First-principles data

* LiMn8O16 [P1]: PBE+U mean atomic volume 11.4 Å³ per atom